Within r²SCAN+rVV10, NaPb2BiTe4 (space group P1) is found to have a D_calc of 7.17 g cm⁻³ and a cohesive energy of 3.03 eV atom⁻¹.
AlBeThC2 (space group P3m1) was studied in vdW-DF-cx, where its D_calc equals 7.74 g cm⁻³ and its Fermi-level density of states equals 0.32 per eV per atom.
Within DFT-r2SCAN, AuCu4LaP2 (space group P4/mmm) is found to have a D_calc of 7.92 g cm⁻³, an energy relative to competing phases of 98 meV per atom and a Fermi-level density of states of 0.34 per eV per atom.
Ti2CF2 (space group R-3m) was studied in r²SCAN+rVV10, where its D_calc equals 4.38 g cm⁻³, its energy relative to competing phases equals 116 meV per atom, its cohesive energy equals 6.19 eV atom⁻¹ and its Fermi-level density of states equals 0.19 per eV per atom.
AlIr2Li (space group Fm-3m) was studied in DFT-r2SCAN, where its D_calc equals 13.68 g cm⁻³, its energy relative to competing phases equals 111 meV per atom, its cohesive energy equals 5.44 eV atom⁻¹ and its Fermi-level density of states equals 0.68 per eV per atom.
As measured, BiNbO4 (phase not stated) has a density of 7.297 g/cm³ (from XRD lattice parameters). BiNbO4 (bismuth niobate) (space group Cc) was studied in r²SCAN+rVV10, where its D_calc equals 7.30 g cm⁻³ and its cohesive energy equals 5.79 eV atom⁻¹.
Experimentally, RhAs2 (P21/c) has a density of 8.127 g/cm³ (arsenopyrite, 298 K). RhAs2 (rhodium diarsenide) (space group P2_1/c) was studied in DFT-r2SCAN, where its D_calc equals 8.01 g cm⁻³, its energy relative to competing phases equals -64 meV per atom and its cohesive energy equals 4.29 eV atom⁻¹.
ZnHfC3N6 (space group P-6c2) was studied in DFT-r2SCAN, where its D_calc equals 4.21 g cm⁻³, its energy relative to competing phases equals 92 meV per atom and its cohesive energy equals 5.78 eV atom⁻¹.
WC-type ZrSe was studied in r²SCAN+rVV10, where its D_calc equals 7.09 g cm⁻³, its energy relative to competing phases equals -154 meV per atom, its cohesive energy equals 5.93 eV atom⁻¹ and its Fermi-level density of states equals 0.08 per eV per atom.
Experiment gives Na3AlF6 (cryolite, P21/c) a density of 3 g/cm³. Within DFT-r2SCAN, Na3AlF6 (sodium hexafluoroaluminate) (space group R-3) (no spin) is found to have a D_calc of 2.95 g cm⁻³ and a cohesive energy of 4.60 eV atom⁻¹.
PbGa3Zn2Sr2Ba3 (space group P-6m2) was studied in DFT-r2SCAN, where its D_calc equals 5.64 g cm⁻³, its cohesive energy equals 2.67 eV atom⁻¹ and its Fermi-level density of states equals 0.211 per eV per atom.
Li2PO2N (space group Cmc2_1) was studied in r²SCAN+rVV10, where its D_calc equals 2.67 g cm⁻³, its energy relative to competing phases equals -6 meV per atom and its cohesive energy equals 4.97 eV atom⁻¹.
Within DFT-r2SCAN, AlAu2Mg2 (space group I4mm) is found to have a D_calc of 8.94 g cm⁻³, an energy relative to competing phases of 105 meV per atom, a cohesive energy of 3.22 eV atom⁻¹ and a Fermi-level density of states of 0.23 per eV per atom.
PtY2N2 (space group I4/mmm) was studied in r²SCAN+D4, where its D_calc equals 8.94 g cm⁻³, its energy relative to competing phases equals -37 meV per atom and its Fermi-level density of states equals 0.05 per eV per atom.
Within DFT-r2SCAN, TlBi (space group Pm-3m) is found to have a D_calc of 11.13 g cm⁻³, an energy relative to competing phases of 145 meV per atom, a cohesive energy of 2.06 eV atom⁻¹ and a Fermi-level density of states of 0.58 per eV per atom.
Be2Pd5Y (space group I4/mmm) was studied in DFT-r2SCAN, where its D_calc equals 9.35 g cm⁻³, its energy relative to competing phases equals 36 meV per atom, its cohesive energy equals 4.75 eV atom⁻¹ and its Fermi-level density of states equals 0.27 per eV per atom.
Ga8S9 (space group P-3m1) was studied in DFT-r2SCAN, where its D_calc equals 3.73 g cm⁻³, its energy relative to competing phases equals 23 meV per atom and its cohesive energy equals 3.67 eV atom⁻¹.
SnCsIF2 (space group Cm) was studied in DFT-r2SCAN, where its D_calc equals 4.33 g cm⁻³, its energy relative to competing phases equals 26 meV per atom and its cohesive energy equals 3.53 eV atom⁻¹.
Within DFT-r2SCAN, PdSr (space group Pm-3m) is found to have a D_calc of 6.34 g cm⁻³, an energy relative to competing phases of 73 meV per atom, a cohesive energy of 3.48 eV atom⁻¹ and a Fermi-level density of states of 0.30 per eV per atom.
Within r²SCAN+rVV10, Ca3AsBr3 (space group Pm-3m) is found to have a D_calc of 3.54 g cm⁻³, an energy relative to competing phases of -13 meV per atom and a cohesive energy of 4.07 eV atom⁻¹.
InSiTe3 (space group R-3) was studied in r²SCAN+rVV10, where its D_calc equals 5.58 g cm⁻³, its energy relative to competing phases equals -52 meV per atom and its cohesive energy equals 3.29 eV atom⁻¹.
As measured, CuPt (rhombohedral mineral, R-3m) has a density of 15.63 g/cm³ (calculated from X-ray cell). L11 CuPt (space group R-3m) was studied in r²SCAN+rVV10, where its D_calc equals 15.96 g cm⁻³, its energy relative to competing phases equals -23 meV per atom, its cohesive energy equals 5.30 eV atom⁻¹ and its Fermi-level density of states equals 0.38 per eV per atom.
CuSr2LiSb2 (space group P-6m2) was studied in r²SCAN+rVV10, where its D_calc equals 5.10 g cm⁻³, its energy relative to competing phases equals 24 meV per atom and its cohesive energy equals 3.50 eV atom⁻¹.
LiCsO (space group Cmce) was studied in r²SCAN+rVV10, where its D_calc equals 4.47 g cm⁻³, its energy relative to competing phases equals 25 meV per atom and its cohesive energy equals 3.32 eV atom⁻¹.